First-principles data

We ran HISS on an N vacancy with added O near the interface of SiO2 on the polar faces of GaN (1.3 Å into the GaN from interface 1, the Ga face, (0001), of GaN against SiO2) (remark: one site in one model; the defect moves or rebonds away from this site; not checked against measurements) and found that its binding energy E_b referenced to an isolated O atom, positive for a bound state, with the defect charge unchanged at +1 is 7.14 eV.